First-principles data

crystal & symmetry & functional & lattice parameter along the a axis [Å] & crystallographic density Dx [g/cm³] & mean distance to the closest neighbouring atom [Å] & mean interatomic distance between selenium and its 4 nearest neighbouring atoms [Å] \\
\hline
ordered ZnSe0.75S0.25 & P-43m, No. 215 & DFT-PBEsol & 5.568 & 5.103 & 2.379 & 2.434 \\